First-principles data

Calculations on gaseous GeEtCl (name: chloro(ethyl)germanium) with ωB97M-V//ωB97X-D3(BJ) (remark: not checked against measurements) yield an IP_vert of 8.83 eV, an adiabatic ionization energy of 8.46 eV, a VEA of 0.80 eV, an AEA of 1.03 eV and a vertical detachment energy of the anion of 1.17 eV.

With transition-state theory on optB88-vdW//r2SCAN+rVV10, we obtain for the reaction Mo(NMe2)4 → C8H23MoN4* + H* (by C-H scission; Mo(NMe2)4 = tetrakis(dimethylamido)molybdenum) at a full inhibitor layer of bis(dimethylamino)dimethylsilane (bound by SiMe2(NMe2)2 → SiC6H17N2* + ½ H2; 2.0 per nm²) on bare Mo(110) (1.54 nm² cell, gas at 10 Pa) (remark: not checked against measurements; a product has no bond to the surface, and might desorb; the inhibitors move aside, over an unknown barrier; with estimated vibrations) a base-10 logarithm of the reverse rate coefficient in s⁻¹ at 250 °C of 2.3.

With r²SCAN, we obtain for an O atom (bonded to 2 In and 1 Ga; 2.53 Å from the defect) at an O vacancy (charge 0; the missing O was bonded to 2 In and 1 Ga; nearest metals Ga at 1.5 Å, In at 1.7 Å, In at 2.7 Å, Ga at 3.1 Å and Ga at 3.2 Å) in non-crystalline In-Ga oxide of metal composition In:Ga = 1:1 (remark: not checked against measurements; a learned potential made the glass; with the core hole its sign may differ) a ΔEB(O 1s, initial state) with respect to the pristine-film O average of -0.03 eV and an initial-state ΔBE(O 1s) vs. the same atom without the defect of 0.14 eV.

Calculations on 1/2[1-10](111) slip in InAs in F-43m (in the glide set) with r²SCAN (remark: not checked against measurements) yield an unstable stacking-fault energy, relaxed only along the normal of 2829 mJ/m², a fraction of the full slip at which the generalized stacking fault energy peaks, relaxed only along the normal of 0.5 and a maximum restoring stress, relaxation along the plane normal only of 25.55 GPa.